DFT results

| Compound | Symmetry | Case | observed | Method | Remark | Result |
|---|---|---|---|---|---|---|
| Sr₂Ni₆Sn | C2/m | - | - | r2SCAN+rVV10 | - | density of states within about 0.4 eV of the Fermi level 1.041 states/eV per atom |
| FeIr₃ | Pm3̄m | iridium-site platinum (Pt_Ir), 16.7% Pt doping | - | PBEsol+DMFT | - | largest lasting moment of a d shell in the paramagnet 1.532 μB; largest instantaneous moment of a d shell 2.291 μB |
| PdAuCuSn₂(112̄0) | P3m1 | film thickness 8.8 Å | - | HSE06 | doubtful: it includes the strain energy of another functional's geometry | surface energy 0.73 J/m² |
| MgCd₅STe₅ | P3m1 | neutral missing cadmium atom (v_Cd) (site 2 of 5), simulation box of 36 atoms | - | r²SCAN | - | mean outward shift of the defect site's first shell of neighbours -0.264 Å; largest shift of a host atom 0.282 Å |
| TiTa₄Mo₅(110) | P4/mmm | film thickness 4.5 Å | - | r²SCAN | - | mean distance to the nearest neighbour 2.637 Å; distance between the film's outermost nuclei 2.133 Å; shortest distance between two atoms 2.609 Å |
| titanium dioxide (TiO₂) | C2/c | - | TiO2 (anatase, I41/amd): electron mass = 1 m_e (approximate) | r²SCAN | - | mean electron mass 1.49 electron masses |
| lanthanum vanadate (LaVO₄) | I4₁/a | (001)-oriented surface, film thickness 11.9 Å | - | PBEsol | - | surface energy 0.65 J/m² |
| Al₂GeSe | I4̄2d | - | - | r²SCAN | - | lattice constant a 5.719 Å; lattice constant c 11.57 Å; density 3.609 g/cm³; mean distance to the nearest neighbour 2.457 Å; shortest distance between two atoms 2.428 Å |